First-principles data

InP (F-43m), coherent twin boundary on (111), twinned by rotation, polarity preserved | DFT-r2SCAN | expansion normal to the fault: 0.008 Å | step in an electron's potential energy across the fault (going towards the cation face): 0.015 eV
midpoint of the 1/6[11-2](111) slip path in a random fcc Ir0.667Ru0.333 alloy, in the absence of segregation | DFT-r2SCAN (remark: rough) | expansion normal to the fault: 0.06 Å
IrAl (Pm-3m), antiphase boundary on (110), with a shift of 1/2[1-11], after sliding sideways from the ideal structure, under 3% tensile strain along the plane's normal, counting the work against that constant stress | DFT-r2SCAN (remark: rough) | expansion normal to the fault: 0.20 Å
AlAs (F-43m), antiphase boundary on (110), laterally shifted from the ideal geometry, n = 10×10²⁰ cm⁻³ | DFT-r2SCAN | expansion normal to the fault: 0.161 Å
midpoint of the 1/6[11-2](111) slip path in a random fcc Cu0.917Ga0.083 alloy, in the absence of segregation | DFT-r2SCAN (remark: rough) | expansion normal to the fault: 0.05 Å
(111) intrinsic stacking fault in a random fcc Cu0.75Pd0.25 alloy, in the absence of segregation | DFT-r2SCAN (remark: rough) | expansion normal to the fault: 0.02 Å
InAs (F-43m), coherent twin boundary on (111), rotation twin, p = 2×10²⁰ cm⁻³ | DFT-r2SCAN | expansion normal to the fault: 0.016 Å
SiC (F-43m), coherent twin boundary on (111), rotation twin, 3% compression along the plane normal, enthalpy at that constant normal stress | DFT-r2SCAN | expansion normal to the fault: 0.006 Å | step in an electron's potential energy across the fault (going towards the cation face): 0.175 eV
GaN (P6_3mc), extrinsic stacking fault on (0001) | DFT-r2SCAN | expansion normal to the fault: 0.013 Å | step in an electron's potential energy across the fault (going towards the cation face): -0.287 eV
InSb (F-43m), coherent twin boundary on (111), rotation-type twin, biaxially compressed by 2% in the fault plane | DFT-r2SCAN | expansion normal to the fault: 0.002 Å | step in an electron's potential energy across the fault (going towards the cation face): -0.005 eV
ZnS (F-43m), extrinsic stacking fault on (111) | DFT-r2SCAN | expansion normal to the fault: 0.018 Å | step in an electron's potential energy across the fault (going towards the cation face): 0.021 eV
hcp Ru0.917Pt0.083 random alloy with an I2 stacking fault on (0001), in the absence of segregation | DFT-r2SCAN (remark: rough) | expansion normal to the fault: 0.08 Å
hcp Ru0.667Rh0.333 random alloy with an I2 stacking fault on (0001), in the absence of segregation | DFT-r2SCAN (remark: rough) | expansion normal to the fault: 0.08 Å
RuAl (Pm-3m), antiphase boundary on (110), nominal translation 1/2[1-11], laterally offset from the ideal structure, under equibiaxial in-plane compressive strain of 2% | DFT-r2SCAN (remark: rough) | expansion normal to the fault: 0.18 Å
Al (Fm-3m), coherent twin boundary on (111), under 2% compressive biaxial strain in the plane | DFT-r2SCAN (remark: rough) | expansion normal to the fault: 0.02 Å
GaAs (F-43m), coherent twin boundary on (111), rotation twin, n = 2×10²⁰ cm⁻³ | DFT-r2SCAN | expansion normal to the fault: 0.011 Å
hcp Ru0.833Mo0.167 random alloy with an I2 stacking fault on (0001), in the absence of segregation | DFT-r2SCAN (remark: rough) | expansion normal to the fault: 0.08 Å
I2 stacking fault on (0001) in a random wurtzite Ga0.833Al0.167N alloy, in the absence of segregation | DFT-r2SCAN | expansion normal to the fault: 0.014 Å